With optB88-vdW on rev-vdW-DF2 geometries, we obtain for an ordered monolayer of the carboxylic acid C12H24O3 (R-COOH → RCOO* + H*, R = 11-hydroxyundecyl, H* on a surface anion) on bare wurtzite ZnO(101̄0) (3.98 × 10¹⁴ molecules/cm², 2 per cell) (remark: not checked against measurements) a ΔE_rxn per molecule (vs uncoated surface + gas, negative if favourable) of -3.46 eV. Calculations on an ordered monolayer of C6H6O (R-OH → RO* + H*, R = phenyl, H* on a surface anion) on bare SnO₂(110) in the rutile structure (2.33 × 10¹⁴ molecules/cm², 1 per cell) with BEEF-vdW on rev-vdW-DF2 geometries (remark: not checked against measurements; sensitive to the slab's thickness) yield a ΔE_rxn per molecule (vs uncoated surface + gas, negative if favourable) of -1.68 eV. With rev-vdW-DF2, we obtain for an ordered monolayer of the phosphonic acid C11H25O3P (R-PO(OH)2 → RPO3H* + ½ H2, R = undecyl) on unmodified nickel (111) (4.81 × 10¹⁴ molecules/cm², 1 per cell) (remark: not checked against measurements) a ΔE_rxn per molecule (vs uncoated surface + gas, negative if favourable) of -2.33 eV, an area-normalized reaction energy with respect to the uncoated substrate and the vapor (negative values favorable) of -11.2 eV/nm² and a surface work function prior to functionalisation of 5.36 eV. Calculations on an ordered monolayer of the phosphonic acid C10H6F17O3P (R-PO(OH)2 → RPO3H* + H*, R = 1H,1H,2H,2H-perfluorodecyl, H* on a surface anion) on bare GaN(10-10) (3.04 molecules per nm², 1 per cell) with optB88-vdW on rev-vdW-DF2 geometries (remark: not checked against measurements; protons moved, so the layer isn't quite the equation's product) yield a ΔE_rxn per molecule (vs uncoated surface + gas, negative if favourable) of -6.47 eV. With rev-vdW-DF2, we obtain for an ordered monolayer of the amine C18H39N (R-NH2 → RNH2*, R = octadecyl) on unmodified silver (111) (5.56 × 10¹⁴ molecules/cm², 2 per cell) (remark: not checked against measurements; not every molecule is bonded to the surface) a ΔE_rxn per molecule (vs uncoated surface + gas, negative if favourable) of -1.97 eV and an area-normalized reaction energy with respect to the uncoated substrate and the vapor (negative values favorable) of -11.0 eV/nm². Calculations on an ordered monolayer of the sulfonic acid C4H10O3S (R-SO3H → RSO3* + ½ H2, R = butyl) on unmodified aluminum (111) (4.84 × 10¹⁴ molecules/cm², 1 per cell) with BEEF-vdW on rev-vdW-DF2 geometries (remark: not checked against measurements; a thicker slab binds a little more weakly) yield a ΔE_rxn per molecule (vs uncoated surface + gas, negative if favourable) of -1.98 eV. With optB88-vdW on rev-vdW-DF2 geometries, we obtain for an ordered monolayer of the carboxylic acid C13H23F3O2 (R-COOH → RCOO* + ½ H2, R = 12,12,12-trifluorododecyl) on unmodified iridium (111) (3.14 × 10¹⁴ molecules/cm², 1 per cell) (remark: not checked against measurements; a thicker slab probably binds a little more strongly) a ΔE_rxn per molecule (vs uncoated surface + gas, negative if favourable) of -2.17 eV. Calculations on an ordered monolayer of the thiol C11H25NS (R-SH → RS* + ½ H2, R = 11-aminoundecyl) on unmodified tantalum (110) (3.72 × 10¹⁴ molecules/cm², 2 per cell) with r²SCAN+rVV10 on rev-vdW-DF2 geometries (remark: not checked against measurements) yield a ΔE_rxn per molecule (vs uncoated surface + gas, negative if favourable) of -4.09 eV and a surface work function prior to functionalisation of 5.01 eV.